Calculated properties

Compound  Space group  Method  Remark  Bulk-to-shear modulus ratio  Compressional wave velocity [km s⁻¹]  Transverse wave speed cT [km s⁻¹]  Debye velocity [km s⁻¹]  Debye temperature [K]  κ_min [W m⁻¹ K⁻¹]
tetragonal BaAgAu2Ga  I-4m2, no. 119  r2SCAN  metallic, and in good metals electrons carry most of the heat  5.31  2.90  1.12  1.28  132  0.35
TeS2  C2  r2SCAN+rVV10  -  1.74  2.90  1.66  1.84  183  0.38